Computed values

compound & symmetry & functional & result \\
\hline
trigonal F₆LiNaSn & P3̄1c, #163 & DFT-r2SCAN & E(VB) − E(VB−1) 0.00 eV \\
cubic Mg₂PdSc & F4̄3m, #216 & DFT-r2SCAN & average volume per atom 18.8 A^3/atom \\